Simulation summary

Ni2HfSi2 [I4/mmm], Ge at the Si position (Ge_Si), 1 out of 18 by rev-vdW-DF2 (remark: doubtful: it includes the strain energy of another functional's geometry) → substitution energy 0.87 eV
Ga2CuAuO4 [P-6m2], Ni at the Cu position (Ni_Cu), 1 out of 4 by GGA-PBEsol → substitution energy 0.77 eV
MgHg2Zn5S8 [P3m1], Al substituting for Zn (site 4 of 5), 1 in 15 by WC (remark: doubtful: it includes the strain energy of another functional's geometry) → substitution energy 0.38 eV
Li2TaBiO6 [R3], W substituting for Ta, 1 in 4 by r²SCAN → substitution energy 2.26 eV
La2Cu2O5 [Pbam], Y substituting for La, 1 in 8 by GGA-PBEsol → substitution energy 0.12 eV
Ga8PAs7 [I-42m], Ge substituting for Ga (next to 3 As and 1 P), 1 in 16 by HSE (remark: doubtful) → substitution energy 1.81 eV
ZnSe [R3m], Al at the Zn position (Al_Zn) (site 1 of 3), 1 out of 12 by r²SCAN → substitution energy 1.38 eV
Ta4ZnC2P [P-6m2], B substituting for C, 1 in 8 by GGA-PBEsol → substitution energy 0.00 eV
ordered Zr0.5Ti0.5Te2 [P2/m], Ge at the Te position (Ge_Te) (next to 1 Ti and 2 Zr), 1 out of 16 by optPBE-vdW (remark: doubtful: it includes the strain energy of another functional's geometry) → substitution energy 2.01 eV
monoclinic Ga2S3, Pb at the Ga position (Pb_Ga) (site 2 of 2), 1 out of 12 by PET-OMat-S+D3(BJ) (machine-learned potential) → substitution energy 2.08 eV
CdP2 [Pna21], Au at the Cd position (Au_Cd), 1 out of 8 by r²SCAN+D4 → substitution energy 1.03 eV
BaLaAu2Zn2 [P-3m1], Al substituting for Zn, 1 in 8 by PET-MAD-S 1.6 (machine-learned potential) → substitution energy -0.18 eV
γ-MoNa2O4, vanadium at the Mo position, 1 out of 4 by r²SCAN+rVV10 → substitution energy 1.04 eV
Pb5SSe2Te2 [Fmm2], Sb at the Te position (Sb_Te) (site 1 of 2), 1 out of 6 by DFT-LDA → substitution energy 0.98 eV
A15 V3Pd [Pm-3n], Ru substituting for Pd, 1 in 8 by HSE → substitution energy -1.18 eV
ZnCd5S6 [R3], I at the S position (I_S) (site 4 of 4), 1 out of 12 by MACE-MPA-0 (machine-learned potential) → substitution energy 0.77 eV
AlB2-type MgB2 [P6/mmm], Ag substituting for Mg, 1 in 24 by GGA-PBEsol (remark: doubtful) → substitution energy 1.87 eV
Ni2Ir8V [P-1], Pd at the Ir position (Pd_Ir) (site 4 of 4), 1 out of 24 by HSE (remark: doubtful: it includes the strain energy of another functional's geometry) → substitution energy 0.47 eV
HfZrNi2Ge4 [P4mm], W substituting for Zr, 1 in 4 by MACE-MPA-0 (machine-learned potential) → substitution energy 2.73 eV
Ge9C [R3m], Ga at the Ge position (Ga_Ge) (site 8 of 9), 1 out of 36 by r²SCAN → substitution energy 0.15 eV
δ-WN [P-6m2], Zn at the W position (Zn_W), 1 out of 18 by HSE (remark: doubtful: it includes the strain energy of another functional's geometry) → substitution energy -1.39 eV
Zr3Al2Zn3N8 [Cm], C at the N position (C_N) (site 5 of 6), 1 out of 16 by GGA-PBEsol (remark: doubtful) → substitution energy 3.66 eV
HfBi2CaO6 [R3], Sb at the Bi position (Sb_Bi) (site 2 of 2), 1 out of 6 by MACE-MPA-0 (machine-learned potential) → substitution energy 0.11 eV
BaO8Cl2 [Fddd], N at the O position (N_O) (2-fold site), 1 out of 32 by GGA-PBEsol → substitution energy 4.58 eV